## alpha-alumina, aluminum-site hafnium neighboring the oxygen self-interstitial, charge +2, spin 1/2, about C1 symmetry, nucleus: O with 1 O at 1.35 Å, 1 Al at 1.78 Å and 1 Hf at 2.45 Å, part of the defect and with the most spin
DD-PBE0 on HSE06 geometries results
¹⁷O isotropic hyperfine coupling constant: -52.7 MHz
uniaxial hyperfine constant b of the oxygen-17 nucleus (A∥ = a + 2b): -99.7 MHz
Voronoi spin population of the atom: 0.534 electrons

## m-hafnium oxide, hafnium-site scandium neighboring hafnium-site zirconium, charge 0, spin 1/2, about C1 symmetry, nucleus: O with 3 Hf at 2.03 to 2.16 Å, 2.76 Å from the atom with the most spin
DD-PBE0 on HSE06 geometries results
¹⁷O isotropic hyperfine coupling constant: -8.18 MHz
uniaxial hyperfine constant b of the oxygen-17 nucleus (A∥ = a + 2b): -9.73 MHz
¹⁷O quadrupolar coupling constant C_Q: -1.25 MHz
Voronoi spin population of the atom: 0.056 electrons

## β-Ga2O3 in C2/m, Ca on Ga's site next to Ti on Ga's site, charge +1, spin 1/2, on the Ga site with 6 O at a mean 2.00 Å and the Ga site with 6 O at a mean 2.00 Å, about C1 symmetry, nucleus: O with 2 Ga at 1.91 to 2.07 Å and 1 Ca at 2.30 Å, with the most spin
hybrid DFT (HSE06) results
¹⁷O isotropic hyperfine coupling constant: -55.1 MHz
uniaxial hyperfine constant b of the oxygen-17 nucleus (A∥ = a + 2b): -126 MHz
¹⁷O quadrupolar coupling constant C_Q: -14.1 MHz
η: 0.56
Voronoi spin population of the atom: 0.849 electrons
integrated s spin density inside the atomic PAW sphere: 0.013 electrons

## HfZrO4 (HZO) in Pc, oxygen-site fluorine neighboring hafnium-site silicon, polar orthorhombic phase, Hf and Zr in alternate (001) planes, charge 0, spin 1/2, on the O site with 2 Hf and 1 Zr at a mean 2.11 Å, about C1 symmetry, nucleus: O with 1 Si at 1.70 Å and 2 Zr at 2.11 to 2.26 Å, 1.7 Å from the atom with the most spin
hybrid DFT (HSE06) results
remark: this charge is never the stable one
¹⁷O isotropic hyperfine coupling constant: -41.4 MHz
uniaxial hyperfine constant b of the oxygen-17 nucleus (A∥ = a + 2b): -6.10 MHz
¹⁷O quadrupolar coupling constant C_Q: -3.13 MHz
η: 0.77
Voronoi spin population of the atom: 0.040 electrons
integrated s spin density inside the atomic PAW sphere: 0.005 electrons